Simulation summary

- La4Zn3O9 (space group Pnma), element: O, temperature: 1200, vacancies: 2: PET-MAD corrected by r²SCAN+U, by classical dynamics (remark: from a line fitted to a curved Arrhenius plot) activation energy of O's diffusion with 2% of its sites empty, in dynamics under a potential corrected by DFT 1.18 eV
- La3Bi5O12 (space group I-43m), element: O, temperature: 1200, vacancies: 2: PET-MAD corrected by r²SCAN+U, by classical dynamics (remark: from a line fitted to a curved Arrhenius plot) activation energy of O's diffusion with 2% of its sites empty, in dynamics under a potential corrected by DFT 1.43 eV
- CaCu3Ti4O12 (space group Im-3): PET-OMat corrected by r²SCAN+U, by classical dynamics activation energy of O's diffusion with 2% of its sites empty, in dynamics under a potential corrected by DFT 0.84 eV, log10 of O's tracer diffusion coefficient (or its upper limit) at 1200 K with 2% of its sites empty, in dynamics under a potential corrected by DFT -7.31 cm²/s, log ionic conductivity of O (or its upper limit) at 1200 K with 2% of its sites empty -1.66 log₁₀ of S/cm